DFT results

At the PBEsol, harmonic level, antiperovskite InNSc<sub>3</sub> (Pm-3m) (element: Sc) shows a lowest non-acoustic phonon frequency at Γ using the PBEsol functional (negative values denote imaginary modes) of 153 cm^-1, a PBEsol maximum zone-center phonon frequency without the nonanalytic term of 488 cm^-1, a minimum phonon wavenumber over wave vectors that double the unit cell (DFT-PBEsol, negative when imaginary) of 111 cm^-1, a largest imaginary phonon frequency from PBEsol (shown as negative, 0 if none) of 0 cm^-1, a maximum lattice vibrational frequency at the PBEsol level of 494 cm^-1 and a PBEsol mean phonon frequency ⟨ω⟩ of 250 cm^-1. At the HSE06 with spin-orbit coupling level, rhombohedral double perovskite lead scandium tantalate shows a HSE06 linear spin-splitting constant α<sub>VBM</sub> of 0.25 eV Å, an overall single-axis fraction of the CBM spin texture (HSE06) of 55 %, a direct–fundamental bandgap difference ΔE<sub>g</sub> in HSE06 with SOC of 0.00 eV, an overall single-axis fraction of the VBM spin texture (HSE06) of 49 % and a valley splitting at the valence band maximum (HSE06) of 0.000 meV. According to r²SCAN+rVV10, YHO (Pnma) has a formation enthalpy of -2.5 eV atom⁻¹. According to r²SCAN+rVV10, CuOSeY (P4/nmm) has a net spin moment of 0.0 Bohr magnetons per atom. According to HSE06, Cl<sub>6</sub>Cu<sub>2</sub>Zr (C2) has a calculated E<sub>g</sub> (direct) of 2.89 eV. At the HSE06 level, Al<sub>2</sub>O<sub>7</sub>Pb<sub>4</sub> (P-3m1) shows a volume of 16 Å³ per atom. At the phonons alone in PBEsol, at 300 K level, BaCuSn<sub>2</sub> (Cmcm) shows an electron MFP at 300 K of 6.7 nm. At the HSE06 level, GeI<sub>2</sub>Te<sub>3</sub> (P-3m1) shows a calculated E<sub>g</sub> (direct) of 1.27 eV. According to PBE, Ba<sub>4</sub>ORb<sub>2</sub> (F-43m) has a net spin moment of 0.2 Bohr magnetons per atom. According to r²SCAN, scandium trifluoride (P-3c1) has a rigidity modulus of 48 GPa and a tensile modulus of 131 GPa. At the r²SCAN+rVV10 level, BiS<sub>2</sub>Ta (P-6m2) shows a volume of 21 Å³ per atom. At the r²SCAN level, Ta2FeH2 (I4/mmm) shows a root-mean-square band velocity at E<sub>F</sub> of 3.69 10⁵ m/s. At the HSE06 level, CuAlSeS (Pmm2) shows a volume of 20 Å³ per atom. At the r²SCAN level, BaCl<sub>6</sub>LaNa (P3) shows a formation enthalpy of -2.7 eV atom⁻¹. According to r²SCAN+rVV10, Bi<sub>2</sub>LaO<sub>3</sub> (P-3m1) has a calculated density of 8.09 g cm⁻³, an energy relative to competing phases of 67 meV atom⁻¹ and an E<sub>coh</sub> per atom of 5.06 eV atom⁻¹. At the r²SCAN+rVV10 level, Li<sub>2</sub>PdSe<sub>2</sub> (Cmc2<sub>1</sub>) shows a formation enthalpy of -0.9 eV atom⁻¹.